DFT results

Ru(0001) slab, initially bare, with Br surface coverage of 5.3 atoms per square nanometre, reaction HBr(g) → Br(surface) + 1/2 H2(g), in-plane supercell area: 0.76 nm2 by r2SCAN+rVV10 (remark: this method missed its lab check) → cumulative average reaction energy up to this coverage, starting from zero -2.28 eV